First-principles data

the gas-phase protolysis B(CH3)(OCH3)2 + CH3OH → B(OCH3)3 + CH4 | r²SCAN-D4//ωB97X-D3(BJ) (remark: the same calculation in ωB97M-V missed its lab check on activation energies) | enthalpy of the singlet transition state relative to the separated reactants at 298 K 121.4 kJ mol⁻¹
gas-phase dissociative electron attachment e⁻ + VEt4 → VEt3 + C2H5⁻ | B2GP-PLYP-D3(BJ)//ωB97X-D3(BJ) (remark: not checked against measurements) | thermochemical onset at 0 K 2.51 eV
diamond-cubic Ge in Fd3̄m, substitutional Sb impurity adjacent to F at an interstitial site, at the measured lattice, charge 0, atom: F with 1 Sb at 2.31 Å and 9 Ge at 2.49 to 2.92 Å, part of the defect | HSE06 ΔSCF on r²SCAN geometries (remark: such values missed their lab check, which had only other elements; one k-point can split like atoms by about 0.3 eV) | F 1s core-level shift with respect to the fluorine interstitial in the -1 charge state 0.53 eV
In on Si's site near the interface of amorphous SiO2 on amorphous InGaZnO4, 1.4 Å into the amorphous SiO2 from interface 1, at a site bonded to 4 O | HSE06 (remark: one site in one model; this method missed its lab check; includes rebonding) | ε_vert(0→-1) − E_VBM(a-InGaZnO₄) 2.68 eV | E_relax after vertical transition (0 → -1) 2.00 eV | configuration coordinate displacement ΔQ for the 0/-1 transition 10.6 amu^½ Å
parallel bilayer of GaSe-type InS in AbbA BccB stacking, stacking written from the bottom layer up, anion sites capitalized | optB86b-vdW (remark: not checked against measurements) | interlayer spacing d (between the facing atomic planes) 2.937 angstrom | potential step ΔV (upper minus lower vacuum) 9.0 mV | interlayer C-mode frequency (rigid-layer approximation) 15.4 cm^-1 | interlayer breathing mode of rigid layers 26.6 cm^-1 | mean on-site electrostatic potential of the top layer with respect to that of the bottom layer 9.2 mV
bare GaN(101̄0), band of the antisymmetric C-H stretch of CH3 bonded to Si (the highest in wavenumber of 3 such; 2 modes per cell) at the reacting site after the step SiMe3(NMe2) → SiMe3* + NMe2*, simulation cell of 1.0 nm² | r²SCAN+rVV10 (remark: the product may have lower forms) | mean bond distance of the stretching bonds 1.089 angstrom | interatomic force constant along the bond axis, from the Cartesian Hessian 31.2 eV/Å²
the reaction HI* → H* + I* on Ni-terminated δ-Ni2Si(100) (axes b < a < c) precovered with 6.7 I per nm², 1.05 nm² cell | rev-vdW-DF2 (remark: the barrier may be too high, as the path starts above the reactants' lowest state; the saddle is mainly another motion than the bond's breaking) | transition-state I–H bond length for the bond being broken 1.82 angstrom | ν‡ (magnitude of the imaginary frequency, fixed slab) 40 cm^-1 | net charge on the adsorbate at the saddle point (Bader partitioning) -0.14 e | change in forward activation energy on including zero-point energy -0.04 eV
gas-phase transition state leading from CoCl₂ and CH₃OH to the oxidative-addition product CoH(CH₃O)Cl₂, on the doublet surface | ωB97X-D3(BJ) | imaginary frequency ν‡ (absolute value) 972 cm^-1 | Hirshfeld charge of the first reactant fragment -0.08 e | Nα − Nβ on the first reactant fragment 0.96
4H-polytype SiC(0001) with every topmost Si atom bearing one OH, ordered monolayer of the aminosilane C16H37NSi (O-H* + R-SiMe2(NMe2) → O-SiMe2R* + HNMe2, R = dodecyl) | optB88-vdW on rev-vdW-DF2 geometries (remark: not checked against measurements; on the hexagonally stacked one of this polytype's two terraces; a small difference, which magnifies errors; at one density or more, the reference surface relaxed to a lower form) | reaction energy per additional molecule as coverage goes from 2.44 to 3.05 nm⁻² (negative if favourable) -1.2 eV
aqueous cleavage of the Si-O bond of Si(OSiH3)2(O⁻)-OSiH3 (a cluster model of SiO2 in an alkali) by water (helped by H3PO4), extra explicit waters: 3, etchant: 1 M, mechanism: associative | PBE0-D3(BJ)/SMD//B3LYP-D4 (remark: this method missed its lab check; the change with temperature is unreliable) | log10 of the reaction rate per bond in 1/s from the Eyring equation at 80 °C with 1 M etchant 4.3 | log10 of the reaction rate per bond in 1/s from the Eyring equation at 160 °C with 1 M etchant 5.6
an extra Mn atom in hydrogenated amorphous silicon carbonitride (SiCN:H) with 39% H, charge +3, mean over cells' lowest sites | r2SCAN (remark: this method missed its lab check; the glass is a bond-switching model; charge or spin leaves the guest in some cells) | first-neighbour distance of the Mn atom 1.87 angstrom
CH₂CH* → CH₂C* + H* on Si-terminated HfSi(210) (b < c < a) | harmonic transition-state theory on optB88-vdW//rev-vdW-DF2 (remark: the same calculation in rev-vdW-DF2 missed its lab check on barriers) | base-10 logarithm of the forward reaction rate constant in s⁻¹ at 200 °C 5.2 | base-10 logarithm of the forward reaction rate constant in s⁻¹ at 300 °C 6.6 | base-10 logarithm of the forward reaction rate constant in s⁻¹ at 400 °C 7.6 | log10 of the site-normalized backward rate constant in s⁻¹ at unit coverages, 300 °C 7.5
aqueous cleavage of the Hf-O bond of Hf(OH)₃-OZr(OH)₃ (a cluster model of doped or mixed HfO₂) by H₃PO₄, 3 additional explicit water molecules, 1 M etchant, pathway in which the metal first binds the incoming group | ωB97M-V/C-PCM//B3LYP-D4 (remark: this method missed its lab check; includes the metal's uptake of water; the metal may hold too few waters; forms with a further bridge, which can be much lower, were left out) | ΔG of the reactant complex vs. separated reactants (25 °C) -117.1 kJ mol⁻¹ | ΔG‡(TS1) vs. separated reactants (Hf–O formation, 25 °C) -120.7 kJ mol⁻¹ | ΔG(INT1) at 25 °C relative to separated reactants (scissile bond intact, incoming non-water ligand coordinated to the metal) -184.6 kJ mol⁻¹ | Gibbs free energy of the second intermediate (bond intact, new non-water ligand on the metal) relative to the separated reactants at 25 °C -123.2 kJ mol⁻¹ | ΔG‡ for Hf-O bond cleavage via TS3 measured from the separated reactants at 25 °C -115.2 kJ mol⁻¹ | Gibbs free energy of the product complex relative to the separated reactants at 25 °C -162.4 kJ mol⁻¹
Ga₂O₃ in the amorphous state, O atom (bonded to 3 Ga; 3.78 Å from the defect) at interstitial H (charge +1; as a hydroxyl; nearest metals Ga at 2.3 Å, Ga at 2.6 Å, Ga at 2.7 Å, Ga at 2.7 Å and Ga at 2.9 Å) | r2SCAN (remark: not checked against measurements; a learned potential made the glass; without the cell's charged background, about 0.2 eV higher per unit of positive charge; with the core hole its sign may differ) | initial-state chemical shift of the O 1s binding energy from its mean in the defect-free film 0.13 eV | initial-state O 1s core-level shift (CLS) from the same atom's binding energy in the pristine structure 0.14 eV
surface reaction SiH₃CH₃* → SiH₂CH₃* + H* on silicon-terminated CoSi₂(111) precovered with 3.6 CO/nm², A = 1.12 nm² | RPBE//rev-vdW-DF2 (remark: the reactant is unbound in this method, so this means little) | intrinsic activation energy of the surface step, from the adsorbed reactant 0.71 eV
amorphous In-Ga-O with In:Ga = 2:1, O atom (bonded to 3 In and 1 Ga; 3.17 Å from the defect) at interstitial H (charge -1; as H on metal; nearest metals In at 1.9 Å, In at 2.3 Å, Ga at 3.0 Å, Ga at 3.1 Å and In at 3.2 Å) | HSE06 on r²SCAN geometries (remark: such values missed their lab check; a learned potential made the glass; usually not the lowest form at this charge) | ¹⁷O NMR quadrupolar coupling parameter C_Q -2.79 MHz